DFT results

r2SCAN+rVV10 run on wurtzite AlN with La on 8.33% of the cation sites, (0001) film at -1% biaxial strain, one quasi-random Al44La4N48 cell (remark: this method missed its lab check) finished: squared thickness-mode coupling factor k_t² = 4.7 %
transition-state theory on HSE06-D3(BJ)//r2SCAN+rVV10 run on amorphous TiO2 with 4.1 OH per 100 Å² of surface, reaction O-H* + MoO2Cl2 → O-MoO2Cl* + HCl at a full inhibitor layer of trimethoxy(propyl)silane (bound by Si(nPr)(OMe)3 + H* → SiC5H13O2* + CH4O; 2.0 per nm²), in-plane cell area 1.46 nm², pressure of the gas 10 Pa (remark: not checked against measurements; from a constrained structure, not a true saddle; one patch of a glass that a learned potential made; the products lie above the transition state; with estimated vibrations) finished: Arrhenius activation energy referenced to the adsorbed state at 400 °C = 0.70 eV, log10[k(400 °C)/s⁻¹] for the adsorbed precursor state reacting = 8.0, log10 of the probability of reaction per gas-surface collision at 400 °C = 0.0